åkermanite-type Sr2CoSi2O7; r2SCAN+U; maximum phonon frequency: 1064 cm^-1; highest long-wavelength LO phonon frequency ωLO: 1061 cm^-1; ⟨ωph⟩: 414 cm^-1; Debye temperature from the mean phonon frequency: 795 K; largest gap in the vibrational density of states (VDOS): 162 cm^-1; zero-point energy: 77.1 meV per atom